compound & space group & system & functional & remark & result \\
\hline
Cu2CdGeSe3S & Cm & interstitial H, in the growth that favours it most & r²SCAN with HSE06 band edges & further charges may be stable & formation energy with the Fermi level at midgap 1.48 eV \\
Bi6MgO8(SO4)2 & C2, No. 5 & nitrogen incorporated on the oxygen sublattice, 4c site (0.12, 0.68, 0.17) & HSE06 & - & trap level Et − Ev (+3/+2) 0.28 eV; trap depth Ec − Et (+3/+2) 4.03 eV \\
Fe3Ge & Pm-3m, No. 221 & - & r2SCAN & - & ΔEf -0.08 eV atom⁻¹ \\
3R-molybdenum diselenide & - & rhenium incorporated on the molybdenum sublattice, under the most favorable growth conditions for the defect & r²SCAN+rVV10 with HSE06 band edges & - & formation energy (charge +1, Fermi level at VBM) -0.09 eV; formation energy (charge 0, Fermi level at VBM) 1.15 eV \\